Calculated properties

- β-Si3N4(0001) with 6.0 NH2/nm² and 6.0 NH/nm², band of the Mo-N stretch of N bonded to Mo and Si (mixed with the twist of NH2 bonded to two Si; Si-N stretch of N bonded to Mo and Si; one mode per cell) at the reacting site after the step N-MoF5* + N2H4 → N-MoF4(NHNH2)* + HF (earlier: MoF6 binds at N-H and loses F as HF; one surface proton had also moved), 1.5 nm² surface cell: DFT-PBEsol (remark: not checked against measurements; the product may have lower forms; rough, from few k-points) infrared band strength per cell, summed over the two in-plane axes 120 km/mol
- a shorted capacitor of polar (Pca21) Hf0.5Zr0.5O2 (001) between Ta-ended TaN(111) electrodes, 8 cation planes thick, ordered alloy, rock-salt TaN strained to fit the film, abrupt single-domain model, polarization counted from cubic fluorite, with 1/2 N added for each outermost cation at its top interface, polarized away from the top interface: TASK on r2SCAN+rVV10 geometries (remark: not checked against measurements; an electrode reconstructed) out-of-plane electric field E_film (negative if opposed to the polarization P) 4.8 MV/cm